DFT results

Formula  Space group  System  Functional  Result
Ti6SiAs  Pm-3  -  r2SCAN  mean density of states in a window of roughly ±0.2 eV centred on E_F 1.383 states/eV per atom
Ca2NiPtGa  Imm2  -  PBEsol  mean density of states in a window of roughly ±0.2 eV centred on E_F 0.507 states/eV per atom; Hill shear modulus 34.38 GPa; VRH Young's modulus 89.95 GPa; Poisson's ratio (Hill) 0.308; v_L (polycrystal) 4.264 km s⁻¹; transverse acoustic velocity v_T in polycrystalline form 2.245 km s⁻¹
VTaNb  P3m1  -  LDA (VWN)  mean density of states in a window of roughly ±0.2 eV centred on E_F 1.552 states/eV per atom; mean Fermi speed 3.009 10⁵ m/s
hafnium diantimonide (HfSb2)  P4/nmm  +4.5% shear strain between [110] and [001]  PBEsol  mean density of states in a window of roughly ±0.2 eV centred on E_F 0.347 states/eV per atom; energy difference ΔE with respect to the unstrained lattice 4.121 meV/atom; τ_shear 1.316 GPa
NbRuIrCu  Pmmm  -  PBEsol  mean density of states in a window of roughly ±0.2 eV centred on E_F 0.878 states/eV per atom; mean Fermi speed 2.885 10⁵ m/s; Hill shear modulus 116.8 GPa; VRH Young's modulus 306.5 GPa; orientationally averaged unscreened plasma frequency 4.722 eV; direction-averaged resistivity scaling figure of merit (ρ_0λ) 8.911 10⁻¹⁶ Ω m²
YPd  Cmcm  -  PBEsol  mean density of states in a window of roughly ±0.2 eV centred on E_F 0.664 states/eV per atom; mean Fermi speed 4.683 10⁵ m/s; orientationally averaged unscreened plasma frequency 4.721 eV; direction-averaged resistivity scaling figure of merit (ρ_0λ) 12.25 10⁻¹⁶ Ω m²
HfFeIrIn  F-43m  +2.4% biaxial strain in the (110) plane, other dimensions held  r2SCAN  mean density of states in a window of roughly ±0.2 eV centred on E_F 0.201 states/eV per atom; mean Fermi speed 1.952 10⁵ m/s; energy difference ΔE with respect to the unstrained lattice 25.32 meV/atom; mean biaxial stress (tension positive) 9.946 GPa
La2Rh4NiPdB2  I4/mmm  -  r2SCAN+rVV10+SOC  mean density of states in a window of roughly ±0.2 eV centred on E_F 0.155 states/eV per atom
Ti2CGe MAX phase  P63/mmc  +1% biaxial strain in the (10-10) plane  r2SCAN  mean density of states in a window of roughly ±0.2 eV centred on E_F 0.398 states/eV per atom; energy difference ΔE with respect to the unstrained lattice 2.938 meV/atom; mean biaxial stress (tension positive) 3.437 GPa
PdAuSn  I4mm  -  r2SCAN  mean density of states in a window of roughly ±0.2 eV centred on E_F 0.342 states/eV per atom; orientationally averaged unscreened plasma frequency 7.292 eV; unscreened plasma energy in the basal plane 7.447 eV; c-axis Drude plasma frequency 6.972 eV; direction-averaged resistivity scaling figure of merit (ρ_0λ) 9.736 10⁻¹⁶ Ω m²; bulk resistivity × MFP, basal plane 9.155 10⁻¹⁶ Ω m²
MgCu2Al3  P4/mmm  -  HSEsol  mean density of states in a window of roughly ±0.2 eV centred on E_F 0.250 states/eV per atom
NaZr2PTe2  R-3m  -  HSE06  mean density of states in a window of roughly ±0.2 eV centred on E_F 0.199 states/eV per atom